## the reaction Rh(CH2CHCH2)(CO)2* + O* → Rh(CH2CHCH2)(CO)* + CO2* on Rh(211) precovered with 7.5 O per nm², 1.07 nm² cell
rev-vdW-DF2 results
remark: the layer rearranges into a higher form than its reference, and a lower one may exist; the barrier may be too low, as DFT didn't follow the whole path; DFT didn't follow the whole path
Rh-O bond length in the transition state (breaking bond): 2.36 Å
C-O separation at the saddle point for the nascent bond: 1.92 Å
imaginary frequency of the transition state (magnitude, rigid slab): 383 cm⁻¹
q$_{Bader}$(ads) at the TS: -0.59 e
zero-point energy correction to the forward activation energy: -0.04 eV